Calculated properties

HfPdNi2Si4 (hafnium palladium nickel silicide) (Pm), +1.2% uniaxial strain along [001] by r2SCAN meta-GGA (remark: doubtful: it relaxed to a cell whose proportions differ from the given one's by over 8%) → density of states within about 0.2 eV of the Fermi energy 0.370 states/eV per atom, E_strain 0.513 meV/atom, uniaxial normal stress (compression negative) 1.233 GPa
Ba2InP2 (barium indium phosphide) (Cmc21) by DFT-LDA (remark: doubtful) → density of states within about 0.2 eV of the Fermi energy 0.304 states/eV per atom
NaFeP (sodium iron phosphide) (P4/nmm), at 1.5 GPa by TPSS → density of states within about 0.2 eV of the Fermi energy 0.395 states/eV per atom
Ti-Ru-Cu compound Ti3Ru2Cu (P4/mmm) by LDA (VWN) → density of states within about 0.2 eV of the Fermi energy 0.732 states/eV per atom
CaRh2O6 (calcium rhodium oxide) (P-31m) by TM (remark: doubtful: the average over energy may be far from the value at the Fermi level itself, and can even change the other way) → density of states within about 0.2 eV of the Fermi energy 0.524 states/eV per atom
Cr-Co-Sn compound CrCo6Sn (P4/mmm) by MS1 → density of states within about 0.2 eV of the Fermi energy 0.709 states/eV per atom, spin polarization P close to the Fermi level 28.16 %, largest single-site spin moment (m_max) 2.893 μB
Zr3NbTi2Ge4 (zirconium niobium titanium germanide) (Amm2), +1.6% biaxial strain in the (100) plane, other dimensions held by r2SCAN-L → density of states within about 0.2 eV of the Fermi energy 0.817 states/eV per atom
L12 TiAl3, -0.75% biaxial strain in the (001) plane by HSE06 hybrid DFT → density of states within about 0.2 eV of the Fermi energy 0.449 states/eV per atom, Fermi velocity averaged over the Fermi surface 6.424 10⁵ m/s
Co-Ir-Zn compound CoIr4Zn (P4/mmm), on the lattice of CoPt4Zn by vdW-DF2 → density of states within about 0.2 eV of the Fermi energy 1.032 states/eV per atom, spin polarization P close to the Fermi level 0.93 %, largest single-site spin moment (m_max) 1.370 μB
Si2C3 (Imm2), at 3 GPa by r2SCAN-L → density of states within about 0.2 eV of the Fermi energy 0.143 states/eV per atom
HfNb2Si2C5 (R3m) by r2SCAN meta-GGA → density of states within about 0.2 eV of the Fermi energy 0.345 states/eV per atom
Zr3S2Se2Te2 (P3m1) by optB88-vdW → density of states within about 0.2 eV of the Fermi energy 0.376 states/eV per atom